Computed values

Crystal, System, Method, Remark, Total energy minus that of 4 perovskite CaHfO3 + 1 rock-salt CaO [meV per formula unit]
Ruddlesden-Popper phase Ca5Hf4O13, at equilibrium lattice parameters, r²SCAN+rVV10, not checked against measurements, 298.5